At the r²SCAN level, YPdZnSi2 (I-4m2) shows a Drude plasma frequency of 4.49 eV, an RMS Fermi velocity of 8.24 ×10⁵ m/s, a λ × ρ_0 of 20.4 ×10⁻¹⁶ Ω m², a plasma frequency along the direction where it is lowest of 4.13 eV, a highest plasma frequency ω_p in any direction of 4.67 eV and a product of resistivity and electron mean free path along the most favourable axis of 20.1 ×10⁻¹⁶ Ω m².
At the r²SCAN level, Rh2Al (Pnma) shows a Drude plasma frequency of 3.42 eV, an RMS Fermi velocity of 3.23 ×10⁵ m/s, a λ × ρ_0 of 14.5 ×10⁻¹⁶ Ω m², a plasma frequency along the direction where it is lowest of 2.56 eV, a highest plasma frequency ω_p in any direction of 4.04 eV and a product of resistivity and electron mean free path along the most favourable axis of 10.8 ×10⁻¹⁶ Ω m².
According to r²SCAN+rVV10, Na3Tl2NbSe6 (C2/m) has a Drude plasma frequency of 1.90 eV, an RMS Fermi velocity of 4.81 ×10⁵ m/s, a λ × ρ_0 of 69.2 ×10⁻¹⁶ Ω m², a plasma frequency along the direction where it is lowest of 0.27 eV, a highest plasma frequency ω_p in any direction of 2.39 eV and a product of resistivity and electron mean free path along the most favourable axis of 44.1 ×10⁻¹⁶ Ω m².
According to r²SCAN, Cu5ZnGa2 (I4/mmm) has a Drude plasma frequency of 8.40 eV, an RMS Fermi velocity of 11.9 ×10⁵ m/s, a λ × ρ_0 of 8.52 ×10⁻¹⁶ Ω m², a plasma frequency along the direction where it is lowest of 8.21 eV, a highest plasma frequency ω_p in any direction of 8.76 eV and a product of resistivity and electron mean free path along the most favourable axis of 7.94 ×10⁻¹⁶ Ω m².
According to r²SCAN, ScV4Mn5 (P4/mmm) has a Drude plasma frequency of 4.05 eV, an RMS Fermi velocity of 3.35 ×10⁵ m/s, a λ × ρ_0 of 13.4 ×10⁻¹⁶ Ω m², a plasma frequency along the direction where it is lowest of 2.19 eV, a highest plasma frequency ω_p in any direction of 4.71 eV and a product of resistivity and electron mean free path along the most favourable axis of 10.0 ×10⁻¹⁶ Ω m².
At the r²SCAN level, Mg5HfIn6 (Immm) shows a Drude plasma frequency of 5.26 eV, an RMS Fermi velocity of 7.64 ×10⁵ m/s, a λ × ρ_0 of 14.5 ×10⁻¹⁶ Ω m², a plasma frequency along the direction where it is lowest of 4.81 eV, a highest plasma frequency ω_p in any direction of 5.55 eV and a product of resistivity and electron mean free path along the most favourable axis of 13.1 ×10⁻¹⁶ Ω m².
At the r²SCAN level, Mg4IrIn (C2/c) shows a Drude plasma frequency of 3.50 eV, an RMS Fermi velocity of 5.40 ×10⁵ m/s, a λ × ρ_0 of 23.4 ×10⁻¹⁶ Ω m², a plasma frequency along the direction where it is lowest of 3.25 eV, a highest plasma frequency ω_p in any direction of 3.63 eV and a product of resistivity and electron mean free path along the most favourable axis of 21.5 ×10⁻¹⁶ Ω m².
According to r²SCAN, Au2ZnGa (C2/c) has a Drude plasma frequency of 6.86 eV, an RMS Fermi velocity of 10.9 ×10⁵ m/s, a λ × ρ_0 of 11.9 ×10⁻¹⁶ Ω m², a plasma frequency along the direction where it is lowest of 6.59 eV, a highest plasma frequency ω_p in any direction of 7.26 eV and a product of resistivity and electron mean free path along the most favourable axis of 11.0 ×10⁻¹⁶ Ω m².